Formula  Space group  System  Functional  Surface energy [J/m²]
orthorhombic Ca3 Zn1  Pnma, no. 62  (010) surface plane, 5.0 Å film  MACE-MPA-0 (machine-learned potential)  0.5